DFT results

Fe5Pt2Pd2Ni in P4mm | r²SCAN (remark: without LO-TO splitting) | highest-frequency Γ mode without LO–TO splitting: 265 cm^-1
Bi2InSbTe6 in Imm2, #44 | MACE-MPA-0 (machine-learned potential) (remark: without LO-TO splitting) | highest-frequency Γ mode without LO–TO splitting: 109 cm^-1
LuCoH3 in Cmcm, #63 | MACE-MPA-0 (machine-learned potential) (remark: without LO-TO splitting) | highest-frequency Γ mode without LO–TO splitting: 1512 cm^-1
SrYGa4 in I-4m2, #119 | GGA-PBEsol (remark: without LO-TO splitting) | highest-frequency Γ mode without LO–TO splitting: 253 cm^-1
PtNi2Cu3 in P-6m2, #187 | EAM (force field) (remark: without LO-TO splitting) | highest-frequency Γ mode without LO–TO splitting: 280 cm^-1
SrAu2AgAl2 in P-3m1, #164 | PET-OMat-S (machine-learned potential) (remark: without LO-TO splitting) | highest-frequency Γ mode without LO–TO splitting: 256 cm^-1
NiGeO3 in R-3 | GGA-PBEsol (remark: without LO-TO splitting) | highest-frequency Γ mode without LO–TO splitting: 648 cm^-1
SrMg2I6 in C2/m, #12 | SevenNet-l3i5+D3(BJ) (machine-learned potential) (remark: without LO-TO splitting) | highest-frequency Γ mode without LO–TO splitting: 213 cm^-1